{"compound": "ordered Mg₀.₇₅Zn₀.₂₅O", "space_group": "C2/m", "method": "PBEsol", "theoretical band gap [eV]": 3.20}
{"compound": "GaAlN2", "space_group": "P4/nmm", "system": "at 4 GPa", "method": "PBEsol", "lowest optical phonon at the zone centre (negative if imaginary) [cm⁻¹]": 160.4, "mean lattice thermal conductivity at 300 K [W/(m K)]": 21.91, "lattice thermal conductivity across the c axis at 300 K [W/(m K)]": 24.44, "lattice thermal conductivity along the c axis at 300 K [W/(m K)]": 16.86, "mean lattice thermal conductivity at 300 K with a single isotope of each element [W/(m K)]": 22.05}